Calculated properties

Calculations on P on the Si site next to a Si vacancy in ZrSiO4 (I4_1/amd, tetragonal) (0 charge state, S = 1/2, symmetry close to Cs) with DFT-HSE06 yield a total oxygen spin population of 1.02 electrons, a total phosphorus spin population of 0.00 electrons, a total silicon spin population of 0.00 electrons and a total zirconium spin population of -0.02 electrons.
Calculations on Si at the Ga site near the interface of pseudomorphic Al0.25Ga0.75N on a GaN(0001) substrate (3.6 Å from the Al0.25Ga0.75N/Ga-face GaN(0001) interface (interface 1), on the GaN side) with HISS (remark: one site in one model; shallow levels aren't counted) yield a stable charge state q for E_F anywhere in the GaN band gap of 1 e.
Calculations on Pd on the Zr site in baddeleyite (ZrO2) (μ_tot(q = -3) = 1 μB, μ_tot(q = -4) = 0 μB) with HISS (remark: it has rearranged away from the named sites; a lower electronic state was found; the carrier changes its orbital on the way; one vibration describes it poorly; such barriers missed their lab check, and real ones can be far lower) yield a height of the crossing point above the initial-state minimum in the configuration coordinate diagram, electron capture at q = -3 of 0.91 eV and a Marcus barrier for electron capture in charge state -3 of 0.24 eV.
With r2SCAN+rVV10, we obtain for the etch step (*C)3CF + HF(g) → (*C)2CF2 + *CH (HF breaking the C-C back bond) on diamond(111), with one F on each top C atom (0.88 nm² cell) a zero-point vibrational energy (ZPVE) correction to the barrier height from the adsorbed state of -0.01 eV, a ZPE correction to the transition-state energy relative to the separated reactants of 0.02 eV, a ZPE correction to E_ads (before reaction) of 0.03 eV and a ΔZPE of reaction, from isolated reactants to product of 0.21 eV.